Calculated properties

| Crystal | Case | Theory | Remark | Log10 of the net rate per site in s⁻¹, ignoring competing reactions (150 °C) | Log10 of the net rate per site in s⁻¹, ignoring competing reactions (250 °C) | Log10 of the net rate per site in s⁻¹, ignoring competing reactions (350 °C) |
|---|---|---|---|---|---|---|
| amorphous HfO2 surface bearing 6.7 OH groups per nm² | reaction [C4H9S]* + HfCpCl3 → Cl* + [C4H9S]Hf(C5H5)Cl2 (HfCpCl3 = trichloro(cyclopentadienyl)hafnium) at a full inhibitor layer of butanethiol (bound by BuSH + OH* → C4H9S* + H2O; 3.3 per nm²), 1.19 nm² periodic slab, gas held at 10 Pa | transition-state theory on ωB97M-V//r2SCAN+rVV10 | not checked against measurements; from a constrained structure, not a true saddle; in the adsorbed product the ligand only bridges to the surface; one patch of a glass that a learned potential made; the constraint may raise the top; the products lie above the transition state; with estimated vibrations | -1.7 | 1.9 | 1.9 |